DFT results

Formula & Case & Functional & Remark & Free-surface segregation energy from a substitutional site in bulk Mo (negative if bound) (solute at its most stable site on either fracture surface) [eV] \\
\hline
Cr at the Σ19 (116)[1-10] symmetric tilt grain boundary in bcc Mo & one solute atom per 0.61 nm² & r²SCAN & not checked against measurements & -1.04 \\